1. O interstitial in an amorphous Ga-Zn mixed oxide (Ga:Zn = 2:1 by moles of metal), at a site where it rests at charge 0 as a peroxide ion, with O bonded to Ga at 1.95 Å, Zn at 2.03 Å, Ga at 2.03 Å, and O bonded to Ga at 1.99 Å, Zn at 2.22 Å: DD-PBE0 (remark: a learned potential made the glass; not checked against measurements, and a related check on crystals missed; a single hole may be bound too weakly; one site in one model; a lower form of another sort isn't counted) acceptor level (1−/0) below E_c 1.71 eV, acceptor level (1−/0) above E_v 2.79 eV
2. N_O in amorphous In-Ga oxide (In:Ga = 1:5), mean over sites: DD-PBE0 (remark: a learned potential made the glass; not checked against measurements, and a related check on crystals missed) transition level (1−/1+) below E_c 1.72 eV, transition level (1−/1+) above E_v 2.62 eV
3. F on O's site in amorphous InGaZnO4 (cooled at 3 K/ps), at an O site originally bonded to Zn at 1.96 Å, Ga at 2.02 Å, In at 2.19 Å, In at 2.26 Å: r²SCAN (remark: a learned potential made the glass; not checked against measurements; one site in one model; one of its charges may have a lower form; in a larger cell the conduction band may take its electrons) transition level (1−/1+) below E_c -0.86 eV
4. interstitial O in amorphous Ga-Zn oxide (Ga:Zn = 5:1), at a site where it rests at charge 0 as a peroxide ion, with O bonded to Ga at 1.98 Å, Zn at 2.02 Å, and O bonded to Ga at 1.89 Å, Zn at 2.06 Å: HSE (remark: a learned potential made the glass; not checked against measurements, and a related check on crystals missed; a single hole may be bound too weakly; one site in one model; includes a lasting rearrangement of the glass) acceptor level (1−/0) below E_c 1.15 eV, acceptor level (1−/0) above E_v 2.25 eV